Simulation summary

| compound | system | functional | remark | result |
|---|---|---|---|---|
| amorphous SiO2 with 4.1 OH per nm² | reaction CH3O3S* + H2O → MeSO3H + OH* at a full inhibitor layer of methanesulfonic acid (bound by MeSO3H + OH* → CH3SO3* + H2O; 3.4 per nm²), 1.45 nm² cell | r2SCAN+rVV10 | one patch of a glass that a learned potential made; the slab has a lower form | d(O–Si) of the new bond in the product 1.61 Å |
| a-Si₃N₄ with 4.3 F/nm² and 4.3 NH/nm² | reaction Ru(tmm)(CO)3 → RuC7H6O3* (in which the surface's Si-N bond parts; Ru(tmm)(CO)3 = tricarbonyl(trimethylenemethane)ruthenium), surface cell area 1.16 nm² | r2SCAN+rVV10 | its edge-sharing tetrahedra may be unusually reactive; one patch of a glass that a learned potential made; the slab has a lower form | d(O–Si) of the new bond in the product 1.65 Å; d(C–N) of the new bond in the product 1.34 Å |